Computed values

DFT-r2SCAN run on PbMg5TeSSe4 (space group Cm) finished: formation energy = -1.21 eV/atom
r2SCAN+rVV10 run on lead mercury tin sulfide (PbHg2Sn2S5) (space group I4/mmm, #139) (remark: doubtful: the cell's symmetry or starting geometry may have kept it from a lower structure) finished: formation energy = -0.40 eV/atom
vdW-DF2 run on tantalum disulphide (space group R-3m, #166), ultrathin sheet, 1 layer (remark: doubtful: it includes the strain energy of another functional's geometry) finished: formation energy = -1.08 eV/atom
DFT (LDA) run on ordered Al0.25In0.5Ga0.25Te0.25Se0.75 (space group Cm, #8) (remark: doubtful: it includes the strain energy of another functional's geometry) finished: formation energy = -0.46 eV/atom
DFT-PBEsol run on zirconium tin sulfide (ZrSn2S6), ultrathin sheet finished: formation energy = -0.76 eV/atom
DFT (LDA) run on SnGeSi10 (space group Cm, #8) (remark: doubtful: it includes the strain energy of another functional's geometry) finished: formation energy = 0.06 eV/atom
DFT-r2SCAN run on cadmium zinc telluride (Cd2ZnTe3) (space group Imm2, #44) finished: formation energy = -0.56 eV/atom
DFT-PBE run on rhombohedral trinickel disulphide finished: formation energy = -0.38 eV/atom [measured: formation enthalpy -202.92 kJ/mol (heazlewoodite, 298.15 K)]
MACE-MPA-0+D3(BJ) (machine-learned potential) run on ordered Hf0.5Ti0.5AsBr (space group Pm, #6) finished: formation energy = -0.90 eV/atom
MACE-MPA-0 (machine-learned potential) run on Pb4Si4C5Ge3 (space group Pm) finished: formation energy = 0.65 eV/atom
rev-vdW-DF2 run on ordered PbTe0.5Se0.5, ultrathin sheet finished: formation energy = -0.35 eV/atom
DFT-PBEsol run on NbWC2 (space group P4/mmm) finished: formation energy = -0.23 eV/atom
LAK run on tetragonal perovskite strontium zirconium trioxide (remark: doubtful: it includes the strain energy of another functional's geometry) finished: formation energy = -3.65 eV/atom [measured: SrZrO3 (Pnma): formation enthalpy -1767.3 kJ/mol (298 K)]
DFT-PBEsol run on magnesium zinc indium oxide (MgZn2In2O6) (space group R3m, #160) finished: formation energy = -1.73 eV/atom
PBE+D3(BJ) run on zirconium tantalum sulfide (ZrTaS4) (space group P2/m, #10), ultrathin sheet, 1 layer finished: formation energy = -1.27 eV/atom
PET-OMat-S (machine-learned potential) run on Al4In2As5P (space group Cm) finished: formation energy = -0.41 eV/atom